First-principles data

Crystal & Symmetry & Functional & Maximum atomic magnetic moment μ_max [Bohr magnetons] & Saturation magnetic polarisation Js [T] & Magnitude of the spin polarisation P at the Fermi energy [%] & Energy of the lowest non-ferromagnetic order relative to the ferromagnetic state [meV per magnetic atom] \\
\hline
Al2O6Ru & #136 & DFT (r2SCAN) & 1.14 & 0.27 & 99 & 23 \\
CrIrSi2 & Pm-3m & DFT (r2SCAN) & 1.47 & 0.00 & 0.00 & -25 \\